{"compound": "p(2×2) asymmetric-dimer reconstruction of clean Si(100)", "system": "Si atom (in Cl3Si; bonded to 3 Cl, and to Si of the surface) of the adsorbed product of the step SiCl3* → SiCl2* + Cl* (earlier: Si2Cl6 dissociates at its bond to SiCl3; SiCl3 = trichlorosilyl), coverage 0.85 per nm²", "method": "PBEsol ΔSCF on r2SCAN+rVV10 geometries", "remark": "its lab check passed, but had no case like this; the product may have lower forms", "core-level Si 2p3/2 binding energy (from the vacuum level of the adsorbate-free surface, calibrated to one measured line) [eV]": 107.16, "core-level Si 2p3/2 binding-energy shift (relative to the substrate's own line) [eV]": 2.82}
{"compound": "uncovered (100) face of Si0.5Ge0.5, reconstructed into asymmetric dimers with primitive (2×2) periodicity", "system": "surface Si atom (bonded to Si and Ge, and to 2 O of the adsorbate; 2.8 Å below the adsorbate-free surface's top heavy atom; one of 2 alike) beside reacted O3 (split into 3 × O (on Si)), coverage 0.82 per nm²", "method": "HSE06 ΔSCF on r2SCAN+rVV10 geometries", "remark": "one random arrangement of the alloy; other products may be lower", "core-level Si 2p3/2 binding energy (from the vacuum level of the adsorbate-free surface, calibrated to one measured line) [eV]": 105.58, "core-level Si 2p3/2 binding-energy shift (relative to the substrate's own line) [eV]": 1.36}
{"compound": "pristine (010) facet of Pnma NiSi (smallest lattice constant b)", "system": "surface Si atom (bonded to 4 Ni and Si, and to O of the adsorbate; level with the adsorbate-free surface's top heavy atom) beside intact adsorbed Cr(CO)6, coverage 0.89 per nm²", "method": "RPBE ΔSCF on r2SCAN+rVV10 geometries", "remark": "its lab check passed, but had no case like this; the thin slab distorts; the surface is metastable, as it has a lower form; at best metastable, as a reacted form is lower", "core-level Si 2p3/2 binding energy (from the Fermi level, calibrated to one measured line) [eV]": 99.83, "core-level Si 2p3/2 binding-energy shift (relative to the substrate's own line) [eV]": 0.15}
{"compound": "beta-Si3N4 (0001) (clean surface)", "system": "Si atom (in C8H21N2Si; bonded to H and 2 N, and to N of the surface) of reacted SiH2(NEt2)2 (split into C8H21N2Si (on N and Si) and H (on Si)), coverage 0.67 per nm²", "method": "PBEsol ΔSCF on r2SCAN+rVV10 geometries", "remark": "its lab check passed, but had no case like this; the surface is metastable, as it has a lower form; other products may be lower", "core-level Si 2p3/2 binding energy (from the vacuum level of the adsorbate-free surface, calibrated to one measured line) [eV]": 107.42, "core-level Si 2p3/2 binding-energy shift (relative to the substrate's own line) [eV]": 0.69}
{"compound": "dried amorphous SiO2, with strained, exposed Si and 1.4 free OH per nm²", "system": "surface Si atom (bonded to 4 O, and to N of the adsorbate; 1.0 Å below the adsorbate-free surface's top heavy atom) beside intact adsorbed ZrCp(NMe2)3, coverage 0.69 per nm²", "method": "r2SCAN ΔSCF on r2SCAN+rVV10 geometries", "remark": "its lab check passed, but had no case like this; one small patch, and a learned potential made the glass; the surface is metastable, as it has a lower form; partly dissociated, with a bond stretched by over 18%; at best metastable, as a reacted form is lower", "core-level Si 2p3/2 binding energy (from the vacuum level of the adsorbate-free surface, calibrated to one measured line) [eV]": 108.49, "core-level Si 2p3/2 binding-energy shift (relative to the substrate's own line) [eV]": -0.33, "initial-state part of the Si 2p3/2 shift (relative to the substrate's own line) [eV]": 0.20, "final-state (screening) part of the Si 2p3/2 shift (relative to the substrate's own line) [eV]": -0.53}
{"compound": "hydroxyl-covered monoclinic HfO2(-111) with OH densities of 2.3 nm⁻² (terminal) and 2.3 nm⁻² (bridging)", "system": "Si atom (bonded to 2 H and N, and to 2 O of the surface) of intact adsorbed SiH3(NMe2), coverage 0.76 per nm²", "method": "HSE06 ΔSCF on r2SCAN+rVV10 geometries", "remark": "its lab check passed, but had no case like this", "core-level Si 2p3/2 binding energy (from the vacuum level of the adsorbate-free surface, calibrated to one measured line) [eV]": 106.32}
{"compound": "bare Ge(100), with buckled dimers (p(2×2))", "system": "Si atom (bonded to H and 3 N) of intact adsorbed SiH(NMe2)3, coverage 0.78 per nm²", "method": "HSE06 ΔSCF on r2SCAN+rVV10 geometries", "remark": "its lab check passed, but had no case like this", "core-level Si 2p3/2 binding energy (from the vacuum level of the adsorbate-free surface, calibrated to one measured line) [eV]": 107.46}
{"compound": "bare Mo(110) surface", "system": "Si atom (in BrSi; bonded to Br, and to 4 Mo of the surface) of reacted SiBr4 (split into BrSi (on Mo) and 3 × Br (on Mo)), coverage 0.89 per nm²", "method": "r2SCAN ΔSCF on r2SCAN+rVV10 geometries", "remark": "its lab check passed, but had no case like this; other products may be lower", "core-level Si 2p3/2 binding energy (from the Fermi level, calibrated to one measured line) [eV]": 99.03}
{"compound": "bare β-Ga2O3(010)", "system": "Si atom (in H8NSi3; bonded to 3 H and N; Si-N 1.84 Å) of reacted trisilylamine (split into H8NSi3 (on Ga and O) and H (on Ga)), coverage 0.73 per nm²", "method": "PBEsol ΔSCF on r2SCAN+rVV10 geometries", "remark": "its lab check passed, but had no case like this; the surface is metastable, as it has a lower form; other products may be lower", "core-level Si 2p3/2 binding energy (from the vacuum level of the adsorbate-free surface, calibrated to one measured line) [eV]": 107.47}
{"compound": "pristine C54 TiSi2(001)", "system": "surface Si atom (bonded to Si and 4 Ti, and to Hf of the adsorbate; level with the adsorbate-free surface's top heavy atom; one of 2 alike) beside reacted HfCp(NMe2)3 (split into C6H18HfN3 (on Si and Ti) and C5H5 (on Ti)), coverage 0.64 per nm²", "method": "PBEsol ΔSCF on r2SCAN+rVV10 geometries", "remark": "its lab check passed, but had no case like this; the thin slab distorts; the surface is metastable, as it has a lower form; other products may be lower", "core-level Si 2p3/2 binding energy (from the Fermi level, calibrated to one measured line) [eV]": 98.98, "core-level Si 2p3/2 binding-energy shift (relative to the substrate's own line) [eV]": -0.18}